mBEEF gives Zn$_2$Se$_3$O [Pn-3m] (remark: doubtful: the cell and its end members may not have kept one structure) an energy of mixing from ZnO2 and ZnSe2 in the Fm-3m structure of 85.18 meV/atom.